DFT results

Calculations on NbCoP (P-62m) with r2SCAN yield an electron-phonon resistivity at 300 K of 97.9 μΩ·cm.
Calculations on BaSe2Te (Cc) with EV93 (remark: doubtful) yield a reciprocal of the direction-averaged inverse hole effective mass of 0.621 mₑ.